## MoCl5 adsorbate on Si-terminated Mo3Si(110) bearing 14.8 H atoms nm⁻², surface cell area 1.35 nm²
rev-vdW-DF2 results
remark: the layer rearranges into a higher form than its reference, and a lower one may exist
d(Mo_ads–Si_surf), shortest: 2.73 Å
shortest Mo-Mo bond length at the adsorbate/surface interface: 2.75 Å
d(Cl_ads–Si_surf), shortest: 2.21 Å
d(Cl_ads–Mo_surf), shortest: 2.57 Å
length of the longest Mo-Cl bond within the adsorbed species: 2.53 Å